Simulation summary

When the band of the Ga-O stretch of OH bonded to Ga and In (one mode per cell) at the reacting site after the step O-MoO2Cl* + H2O → O-MoO2(OH)* + HCl (earlier: MoO2Cl2 binds at O-H and loses Cl as HCl) on amorphous InGaZnO4 surface with 6.9 OH groups per nm² (1.2 nm² supercell) is calculated with PBEsol (remark: such values missed their lab check in r2SCAN+rVV10; one small patch, and a learned potential made the glass; the product may have lower forms), the harmonic vibrational wavenumber ν̃ is 517 cm-1.

We ran PBEsol on the band of the O-H stretch of weakly hydrogen-bonded OH bonded to Si (the highest in wavenumber of 3 such; one mode per cell) at the reacting site after the step O-H* + HfI4 → O-HfI3* + HI on OH-terminated α-cristobalite SiO2(101) with 4.9 single Si-OH groups per nm² (1.6 nm² supercell) (remark: such values missed their lab check in r2SCAN+rVV10; the product may have lower forms) and found that its harmonic vibrational wavenumber ν̃ is 3620 cm-1.

When the zirconium-nitrogen pair (Zr(In)–N(O)) in c-In2O3 (charge 0, C1 symmetry, local vibrational mode: the only one) is calculated with r2SCAN (remark: its lab check passed, but had no case like this), the ω_harm is 708 cm-1 and the harmonic frequency ω with nitrogen-15 substituted for the defect's nitrogen-14 atom is 691 cm-1.

We ran r2SCAN on the carbon-carbon pair (C(Si)–C(Si)) in beta-Si3N4 (space group P6_3/m, hexagonal) (charge -2, Cs symmetry, further mode above the host's phonon bands: the only one calculated, largest on an N with 2 Si as neighbours) (remark: the defect has a further local mode, which wasn't calculated) and found that its ω_harm is 1278 cm-1.

When the band of the skeletal bend at CH bonded to two C and Ru (mixed with the bend of CH bonded to two C and Ru; the highest in wavenumber of 4 such; 2 modes per cell) at the reacting site after the step RuCp2 → C10H9Ru* + H* (RuCp2 dissociates at a C-H bond of a ring) on clean Ru(0001) (1.0 nm² supercell) is calculated with rev-vdW-DF2 (remark: such values missed their lab check in r2SCAN+rVV10; the product may have lower forms), the intensity-weighted ⟨ν̃_harm⟩ is 815 cm-1.

When the band of the bend of NH bonded to three Al (4 modes per cell) at the reacting site before the step N-H* + HfCl4 → N-HfCl3* + HCl on saturated AlN(10-10) with one Al–NH2 bond per topmost Al and one N–H bond per topmost N (0.9 nm² supercell) is calculated with rev-vdW-DF2, the intensity-weighted ⟨ν̃_harm⟩ is 953 cm-1.

We ran r2SCAN on the silicon-magnesium pair (Si(C)–Mg(Si)) in 4H-SiC (4H polytype, charge -1, C3v symmetry, local vibrational mode: the highest of 4, mostly of atoms other than the defect's Mg, 2-fold degenerate) (remark: may lie within the host's longitudinal optical band) and found that its ω_harm is 968 cm-1.

When the band of the symmetric C-H stretch of CH3 bonded to N (the lower in wavenumber of 2 such; 2 modes per cell) at the reacting site after the step SiMe2(NMe2)2 → SiMe2(NMe2)* + NMe2* on clean (-111) surface of HfO2 in the monoclinic phase (1.3 nm² supercell) is calculated with PBEsol (remark: such values missed their lab check in r2SCAN+rVV10; the product may have lower forms), the intensity-weighted ⟨ν̃_harm⟩ is 2832 cm-1.

When the silicon-magnesium pair (Si(Ga)–Mg(Ga)) in GaN (charge 0, C1 symmetry, local vibrational mode: the highest of 9, mainly a stretch of N-Si) is calculated with RPBE at r2SCAN's lattice, the ω_harm is 833 cm-1.

We ran r2SCAN+rVV10 on the band of the Ge-Si stretch of SiH3 bonded to Ge (one mode per cell) at the reacting site after the step SiH4(g) → SiH3* + H* (at two bonded surface atoms (bare Ge and bare Ge)) on otherwise hydrogen-covered silicon (110) face (1.3 nm² supercell) (remark: the product may have lower forms) and found that its harmonic vibrational wavenumber ν̃ is 341 cm-1 and its harmonic freq. (deuterated, H → D) is 329 cm-1.

When the hydrogen-vacancy pair (H(i)–v(O)) in cubic Y2O3 (space group Ia-3, cubic) (charge +1, C1 symmetry, local vibrational mode: the 3rd highest of 3) is calculated with r2SCAN (remark: the H fills the vacancy), the ω_harm is 854 cm-1.

When the aluminum-silver pair (Al(Zn)–Ag(Zn)) in ZnO (charge 0, C1 symmetry, local vibrational mode: the highest of 8, mainly a stretch of O-Al) is calculated with RPBE at r2SCAN's lattice (remark: its lab check passed, but had no case like this), the ω_harm is 769 cm-1.

When the band of the symmetric C-H stretch of CH3 bonded to three Mo (one mode per cell) at the reacting site before the step Me* + H* → CH4 (earlier: CH4 dissociates at a bond to H) on clean Mo(110) (1.1 nm² supercell) is calculated with r2SCAN+rVV10 (remark: such values missed their lab check in r2SCAN+rVV10), the harmonic vibrational wavenumber ν̃ is 2745 cm-1, the Morse-estimated fundamental ν01 is 2594 cm-1 and the harmonic freq. (deuterated, H → D) is 1979 cm-1.

We ran PBEsol on the band of the bend of OH bonded to two Al (the 3rd highest in wavenumber of 7 such; one mode per cell) at the reacting site before the step O-H* + (O)2MoF4* → (O)3MoF3* + HF (earlier: MoF6 binds at O-H and loses F as HF, then the grafted group loses F as HF to another O-H) on hydroxylated α-Al2O3(0001), with 15.3 bridging OH per nm² (1.4 nm² cell) (remark: such values missed their lab check in r2SCAN+rVV10) and found that its harmonic vibrational wavenumber ν̃ is 871 cm-1.